## rearranged form of bare monoclinic HfO2(001), then modified (added HCl: 8.5 per nm²), recoil ejection of HCl from the surface, HCl kicked as a whole along the outward surface normal, no covalent bonds to the surface, Cl outermost, 1.06 nm² cell, 0 K
DFT (r2SCAN) results
remark: not checked against measurements
unrelaxed binding energy of HCl (cost of removal as a neutral unit, all atoms fixed): 0.15 eV